Computed values

r2SCAN+rVV10 gives single gallium adatom on suspended monolayer SnS2 (1T polytype) without defects (in its most strongly bound position) (remark: the spin state depends on the k-mesh) a Hirshfeld spin moment of Ga of 0.01 μ_B and a N↑ − N↓ of 1 μ_B. r2SCAN+rVV10 gives single Ga atom on suspended graphene with a one-ring pore (six C atoms removed) and O substituted at its 6 rim sites (adatom at its binding site) (remark: the spin state depends on the k-mesh) a Hirshfeld spin moment of Ga of 0.03 μ_B and a N↑ − N↓ of 0.66 μ_B. r2SCAN+rVV10 gives one Ga atom on a free-standing pristine WS2 monolayer with the trigonal prismatic 1H structure (adatom at its binding site) (remark: the spin state depends on the k-mesh) a Hirshfeld spin moment of Ga of 0.00 μ_B and a N↑ − N↓ of 1 μ_B. r2SCAN+rVV10 gives one Ga atom on a free-standing pristine WSe2 monolayer with the trigonal prismatic 1H structure (adatom at its binding site) (remark: the spin state depends on the k-mesh) a Hirshfeld spin moment of Ga of 0.00 μ_B and a N↑ − N↓ of 1 μ_B. r2SCAN+rVV10 predicts that single gallium adatom on suspended monolayer ZrS2 (1T polytype) without defects (adatom at its binding site) (remark: the spin state depends on the k-mesh) has a Hirshfeld spin moment of Ga of 0.00 μ_B and a N↑ − N↓ of 1 μ_B.